Computed values

tetragonal AlCuP4 (P41, no. 76); r2SCAN, of the electrons alone, at long wavelengths; refractive index 3.231; birefringence 0.114
trigonal Tc2H (P-31m, no. 162); r²SCAN; magnetic moment 0.0 μB/atom